Ti4Ta2NbMo2 (space group P-1) by r²SCAN → reflectance dip wavelength 510 nm, reflectance at the dip minimum 50 %
stannite copper cadmium tin selenide by r²SCAN → reflectance dip wavelength 600 nm, reflectance at the dip minimum 24 %
SrAg2BS4 (space group I-42m) by r²SCAN → reflectance dip wavelength 660 nm, reflectance at the dip minimum 10 %
Ca2YCu4Ge4 (space group Immm) by r²SCAN → reflectance dip wavelength 520 nm, reflectance at the dip minimum 39 %
In4GaSn4 (space group P2/m) by r²SCAN → reflectance dip wavelength 710 nm, reflectance at the dip minimum 82 %
HfZrRh2 (space group Cmcm) by r²SCAN → reflectance dip wavelength 440 nm, reflectance at the dip minimum 41 %
CsCl-type DyMg by r²SCAN → reflectance dip wavelength 480 nm, reflectance at the dip minimum 52 %
scandium monoxide (space group Pmmn) by r²SCAN → reflectance dip wavelength 400 nm, reflectance at the dip minimum 13 %
Ra2SrN2 (space group P-3m1) by r²SCAN+rVV10 → reflectance dip wavelength 550 nm, reflectance at the dip minimum 23 %
LaRhSi (space group Pnma) by r²SCAN → reflectance dip wavelength 640 nm, reflectance at the dip minimum 44 %
MgIrZnSi (space group P-3m1) by r²SCAN → reflectance dip wavelength 460 nm, reflectance at the dip minimum 42 %
NbV2Mo6 (space group P-1) by r²SCAN → reflectance dip wavelength 410 nm, reflectance at the dip minimum 55 %
ScMg2Ag3 (space group P4/mmm) by r²SCAN → reflectance dip wavelength 400 nm, reflectance at the dip minimum 50 %
Y8AsP3Te3 (space group R-3m) by r²SCAN+rVV10 → reflectance dip wavelength 560 nm, reflectance at the dip minimum 23 %
Hf2S3 (space group R-3) by r²SCAN → reflectance dip wavelength 510 nm, reflectance at the dip minimum 13 %
Sc4Pd3Cu (space group P4/mmm) by r²SCAN → reflectance dip wavelength 440 nm, reflectance at the dip minimum 22 %
Cu2ZnAl (space group P4/mmm) by r²SCAN → reflectance dip wavelength 740 nm, reflectance at the dip minimum 45 %
LaAu4Ga2Al (space group R-3m) by r²SCAN → reflectance dip wavelength 470 nm, reflectance at the dip minimum 58 %
silver(I,III) oxide (space group P4_2/mmc) by r²SCAN → reflectance dip wavelength 680 nm, reflectance at the dip minimum 4 %
MgTa2Pd9 (space group I4/mmm) by r²SCAN → reflectance dip wavelength 440 nm, reflectance at the dip minimum 56 %
V5Si (space group Cmmm) by r²SCAN → reflectance dip wavelength 580 nm, reflectance at the dip minimum 51 %
La4Ir2Pd (space group C2/m) by r²SCAN → reflectance dip wavelength 500 nm, reflectance at the dip minimum 37 %
BaCaPdSi3 (space group Fmmm) by r²SCAN → reflectance dip wavelength 480 nm, reflectance at the dip minimum 34 %
La4Pd12Au (space group Im-3m) by r²SCAN → reflectance dip wavelength 690 nm, reflectance at the dip minimum 42 %
CuAgZnAl (space group P4mm) by r²SCAN → reflectance dip wavelength 660 nm, reflectance at the dip minimum 64 %
LaSc2Zn3 (space group P4/mmm) by r²SCAN → reflectance dip wavelength 650 nm, reflectance at the dip minimum 52 %
Ba2Mg6Si3 (space group P-62m) by r²SCAN → reflectance dip wavelength 450 nm, reflectance at the dip minimum 47 %
Y4AlTe3 (space group Cmmm) by r²SCAN+rVV10 → reflectance dip wavelength 400 nm, reflectance at the dip minimum 27 %
Tm3Cu4Sn4 (space group C2/m) by r²SCAN → reflectance dip wavelength 610 nm, reflectance at the dip minimum 47 %
HfCo4Ni (space group F-43m) by r²SCAN → reflectance dip wavelength 510 nm, reflectance at the dip minimum 55 %
Sc2CuAu3 (space group P4mm) by r²SCAN → reflectance dip wavelength 700 nm, reflectance at the dip minimum 43 %
LaAg3Ga (space group Cm) by r²SCAN → reflectance dip wavelength 440 nm, reflectance at the dip minimum 44 %